1. AlGa4InP6 [#25], +2% uniaxial strain along [001]: PBEsol electron effective mass 0.42 electron masses